gas-phase reaction Al(C2H5)3 + HBr → Al(C2H5)2Br + C2H6; ωB97X-D3(BJ); reaction entropy change ΔS at 298 K and a pressure of 1 bar 1.4 J/(mol K); ΣZPE(products) − ΣZPE(reactants) 15.6 kJ/mol
the reaction Si3H8* → SiH3SiH2* + SiH3* on Si-terminated PtSi(011) (axes b < a < c) precovered with 3.8 CH2CHCH2 per nm², 1.58 nm² cell; harmonic transition-state theory on rev-vdW-DF2 (remark: this method missed its lab check on clean surfaces' barriers; the layer rearranges into a higher form than its reference, and a lower one may exist; a lower path, on which other bonds change too, may exist); lg(k_fwd/s⁻¹) at 200 °C -11.7; lg(k_fwd/s⁻¹) at 300 °C -7.6; lg(k_fwd/s⁻¹) at 400 °C -4.7; log10 of the reverse rate constant in s⁻¹ at 300 °C, per site at unit coverages -13.2; common logarithm of the reaction probability per surface collision from the gas phase at 300 °C, layer blocking not included -20.4
cubic MgZn3Se4 (P-43m), Sc_Mg, an ordered alloy; DD-RSH-CAM (remark: this method missed its lab check on levels); luminescence band width at 300 K for capture of a hole by the defect with charge 0 0.31 eV
second intermediate in the aqueous cleavage of the Si-N bond of SiF2-NH in the ring SiF2NH(SiH2NH)3 (a cluster model of silicon nitride) by H3PO4, 3 further explicit waters, etchant at 1 mol/L, associative path; at this point: adduct; ωB97M-V/SMD//B3LYP-D4; Wiberg bond index of the Si–N bond to the leaving group 0.54; IAO charge on the central Si atom 1.90 e; intrinsic atomic orbital (IAO) charge of the departing nitrogen -0.96 e; WBI of the newly formed Si–O bond 0.51
alpha-alumina, In_Al, net spin 0 μB at charge 0 and 1 μB at charge -1; r2SCAN + one-dimensional multiphonon theory with HSE06 coupling (remark: one charge is never the lowest (negative U); from an extrapolated curve; such values missed their lab check badly, and real capture can be far faster); electron capture cross section by direct multiphonon emission at 300 K for the defect in charge state 0 2.3e-15 cm²
non-crystalline Ga-Zn oxide of metal composition Ga:Zn = 1:2, O atom (bonded to 1 Ga and 2 Zn; to 2 Ga and 2 Zn without the defect; 2.01 Å from the defect) at an O vacancy (charge +2; the missing O was bonded to 3 Zn; nearest metals Zn at 2.1 Å, Zn at 2.7 Å, Zn at 2.7 Å, Ga at 3.2 Å and Zn at 3.3 Å); HSE06 on r2SCAN geometries (remark: such values missed their lab check; a learned potential made the glass; includes a lasting rearrangement of the glass); ¹⁷O quadrupolar coupling constant C_Q 5.71 MHz
non-crystalline Ga-Zn oxide of metal composition Ga:Zn = 1:5, O atom (neighbours Zn at 1.91 Å (which has 4 O), Zn at 1.99 Å (4 O), Zn at 2.02 Å (5 O), Zn at 2.03 Å (4 O); 3.3 Å from the defect) at an O vacancy (charge 0; the missing O was bonded to 2 Ga and 1 Zn; nearest metals Ga at 1.3 Å, Ga at 1.5 Å, Zn at 2.6 Å, Zn at 3.1 Å and Zn at 3.1 Å), 1 eV broadening, energy scale calibrated to ZnO's measured peak; r2SCAN with half a core hole (remark: not checked against measurements; a learned potential made the glass); O K-edge absorption intensity at the top of peak 1 of 2 (as a cross section) 1.33 Mb; O K-edge absorption cross section at the 2nd of 2 peaks 0.53 Mb
gaseous Pt(OH)(dmap), name: (1-dimethylamino-2-propoxo)(hydroxo)platinum; r2SCAN-D4//ωB97X-D3(BJ) (remark: not checked against measurements; lacks the spin-orbit correction); vertical photodetachment energy of the anion 1.82 eV
ZrN (Fm-3m), in uniaxial strain normal to (100), lateral lattice held; r2SCAN; lowest phonon frequency at 6% tensile strain (small-supercell wavevectors, translational modes excluded, negative if imaginary) 2.58 THz; lowest phonon frequency at 9% tensile strain (small-supercell wavevectors, translational modes excluded, negative if imaginary) 1.50 THz
aqueous Si-O scission with F⁻ as the etching species (Si(OH)2F-OSi(OH)3 cluster for SiO2), 1 further explicit water, etchant at 1 mol/L, associative path; ωB97M-V/SMD//B3LYP-D4 (remark: this method missed its lab check; with so few waters the barrier may be far off); gas-phase electronic contribution to the activation free energy at 25 °C 58.7 kJ/mol; continuum solvation contribution to the Gibbs energy of activation at 25 °C 15.0 kJ/mol; ZPE correction to the activation free energy at 25 °C -5.7 kJ/mol; finite-temperature enthalpy correction to the Gibbs free energy barrier (without ZPVE) at 25 °C 0.0 kJ/mol; -TΔS term in the Gibbs free energy barrier at 25 °C -1.2 kJ/mol
MoCl4 adsorbed on Mo(110) precovered with 3.6 C2H5 per nm², 1.12 nm² cell; r2SCAN+rVV10//rev-vdW-DF2 (remark: the same calculation in rev-vdW-DF2 missed its lab check on clean surfaces; it may split as it lands; an adsorbed state may be short-lived); change in adsorption energy relative to the clean surface (positive = weaker binding) 1.00 eV
low-density a-InGaZnO4 (ρ = 5.53 g/cm³), O atom (neighbours Ga at 1.88 Å (which has 4 O), In at 2.01 Å (4 O), Zn at 2.05 Å (4 O)), defect-free, quenched sample 7, 1 eV broadening, energy scale calibrated to ZnO's measured peak; r2SCAN with a full core hole (remark: not checked against measurements; a learned potential made the glass); O K-edge absorption intensity at the top of peak 1 of 5 (as a cross section) 0.37 Mb; O K-edge absorption cross section at the 2nd of 5 peaks 0.85 Mb; peak absorption cross section σ_peak at the oxygen K edge (3rd peak out of 5) 0.93 Mb; O K-edge absorption cross section at the 4th of 5 peaks 0.48 Mb; O K-edge absorption cross section at the 5th of 5 peaks 0.38 Mb